Within r2SCAN on r2SCAN+rVV10 geometries, an isolated Al$_{2}$O$_{3}$(010) slab of 10 cation layers built from the θ phase (C2/m) (reference cell for hkl: 11.8 × 2.9 × 5.6 Å, adsorbate loading per face: 3 H$_{2}$O per 64 Å²) (remark: not checked against measurements) is found to have an energy relative to bulk corundum (α phase, R$\bar{3}$c) and isolated H$_{2}$O at 0 K of 157.2 meV per cation and a parent-phase energy relative to α-corundum (R$\bar{3}$c) of 54.6 meV per cation.